Computed values

We ran r2SCAN+rVV10 on C6H8Na2O11S2 [P-1, no. 2] and found that its average partial charge on sodium by Bader partitioning is 0.90 e, its average partial charge on hydrogen by Bader partitioning is 0.57 e, its average partial charge on carbon by Bader partitioning is 0.26 e, its average partial charge on oxygen by Bader partitioning is -1.34 e and its average partial charge on sulfur by Bader partitioning is 3.41 e.

We ran r2SCAN+U on natrochalcite-type NaNi2H3S2O10 and found that its shortest H–O bond length is 0.97 Å, its shortest S–O bond length is 1.45 Å, its shortest Ni–O bond length is 1.98 Å and its shortest Na–O bond length is 2.40 Å.

When TaNb2Mn [I4/mmm] is calculated with r2SCAN, the 5d-projected local density of states at the Fermi level per eV per tantalum atom is 0.49, the 4d-projected local density of states at the Fermi level per eV per niobium atom is 0.61 and the 3d-projected local density of states at the Fermi level per eV per manganese atom is 0.52.

When C6H12Ga4O18P6 [P-1, no. 2] is calculated with HSE06, the calculated direct band gap is 6.78 eV and the calculated band gap with SOC is 6.71 eV.

We ran r2SCAN on Chevrel-phase BaMo6S8 and found that its average partial charge on barium by Bader partitioning is 1.54 e, its average partial charge on molybdenum by Bader partitioning is 1.03 e and its average partial charge on sulfur by Bader partitioning is -0.97 e.

When PbTaSe2 [P-6m2] is calculated with r2SCAN, the plasma frequency is 4.04 eV, the rms electron group velocity at E_F is 6.31 ×10⁵ m/s, the electrical resistivity times electron MFP is 21.3 ×10⁻¹⁶ Ω m², the minimum plasma frequency is 2.33 eV, the maximum plasma energy ħω_p is 4.67 eV and the resistivity–mean free path product along the best axis is 16.4 ×10⁻¹⁶ Ω m².

When In2 Mg2 Te5 [P-3m1, no. 164] is calculated with r2SCAN+rVV10, the electric field gradient V_zz at Mg is 0.23 ×10²¹ V/m², the EFG asymmetry parameter η at the Mg site is 0.00, the Mg NQCC (absolute value) is 1.08 MHz, the position of the highest-frequency peak in the magnesium NQR spectrum is 0.325 MHz, the electric field gradient V_zz at In is -8.96 ×10²¹ V/m² and the EFG asymmetry parameter η at the In site is 0.00.

When La2 Pd1 Pt3 Si4 [P-4m2, no. 115] is calculated with r2SCAN, the incompressibility is 148 GPa.

We ran r2SCAN+rVV10 on Ga3 I6 In2 Tl1 [C2/m, no. 12] and found that its mean atoms-in-molecules (AIM) basin volume for Tl is 33.0 Å3, its mean atoms-in-molecules (AIM) basin volume for In is 31.7 Å3, its mean atoms-in-molecules (AIM) basin volume for Ga is 24.6 Å3 and its mean atoms-in-molecules (AIM) basin volume for I is 46.7 Å3.

We ran r2SCAN on TaW3 [Immm] and found that its reflectance at a wavelength of 450 nm is 52 %, its reflectance at a wavelength of 550 nm is 54 %, its reflectance at a wavelength of 633 nm is 58 % and its reflectance at a wavelength of 650 nm is 59 %.

We ran r2SCAN shifted to the HSE06 gap on Li5SbS4 [Immm] and found that its a-axis refractive index at 589 nm is 2.88, its refractive index n_b at 589 nm is 2.94 and its index of refraction along c at a wavelength of 589 nm is 2.76.

When Ca1 P1 Pt1 [P-6m2, no. 187] is calculated with r2SCAN, the plasma frequency is 5.57 eV, the rms electron group velocity at E_F is 7.67 ×10⁵ m/s, the electrical resistivity times electron MFP is 13.5 ×10⁻¹⁶ Ω m², the minimum plasma frequency is 2.33 eV, the maximum plasma energy ħω_p is 6.62 eV and the resistivity–mean free path product along the best axis is 10.2 ×10⁻¹⁶ Ω m².